Simulation summary

Mo/N-terminated β-Mo2N(001) with adsorbed Mo(NH)(OH)Cl was studied in rev-vdW-DF2, where its shortest bond from adsorbate Mo to surface Mo equals 2.57 Å, its shortest bond from adsorbate Cl to surface Mo equals 2.50 Å, its shortest bond from adsorbate N to surface Mo equals 2.05 Å, its shortest bond from adsorbate O to surface Mo equals 2.13 Å, its Mo-Cl bond length within the adsorbate equals 2.77 Å and its Mo-N bond length within the adsorbate equals 1.87 Å.
Mo(cyclo[CCHCHCHCH]) adsorbed on Mo(110) was studied in rev-vdW-DF2, where its shortest bond from adsorbate Mo to surface Mo equals 2.44 Å, its shortest bond from adsorbate C to surface Mo equals 2.16 Å, its Mo-C bond length within the adsorbate equals 2.13 Å and its longest C-C bond length within the adsorbate equals 1.48 Å.
Within rev-vdW-DF2, Mo((CH3)3CN)2(CH3NCH2)(N(CH3)2) adsorbed on Si-terminated Mo3Si(110) is found to have a shortest bond from adsorbate Mo to surface Mo of 2.74 Å, a shortest bond from adsorbate Mo to surface Si of 2.81 Å, a shortest bond from adsorbate C to surface Mo of 2.23 Å, a shortest bond from adsorbate N to surface Si of 1.81 Å, a shortest bond from adsorbate N to surface Mo of 2.13 Å and a longest Mo-N bond length within the adsorbate of 2.33 Å.